First-principles data

Calculations on the initial uptake of bis(ethylcyclopentadienyl)ruthenium with no inhibitor on bare NiAl(110) versus methylated amorphous SiO2 (a model of SiOCH), with 2.8 Si-CH3 and 1.4 OH per nm² (precursor at 10 Pa) with transition-state theory on r²SCAN+rVV10 (no better than guessing on published processes) (remark: this method missed its lab check on sticking probabilities; first steps on ideal surfaces, not a film's selectivity; one patch of a glass that a learned potential made; the slab may have a lower form; this approach missed its lab check on selectivity; uptake on NiAl(110) may be too high; uptake on SiOCH may be too high) yield a log₁₀ of the uptake-rate ratio of NiAl(110) to SiOCH at 250 °C of 16.5 and a log₁₀ of the uptake-rate ratio of NiAl(110) to SiOCH at 350 °C of 13.2.